Simulation summary

According to PBEsol, tetragonal Sn<sub>2</sub>ZrTiO<sub>6</sub> (P4/mmm, #123) (12 GPa) has a unit-cell parameter a of 3.959 angstrom, a lattice parameter c of 7.838 angstrom, a ρ<sub>calc</sub> of 6.386 g/cc, a mean nearest-neighbour distance of 2.091 angstrom, a minimum first-shell coordination distance d<sub>min</sub> of Ti of 1.864 angstrom and a largest Ti–ligand distance in the first coordination shell of 1.980 angstrom.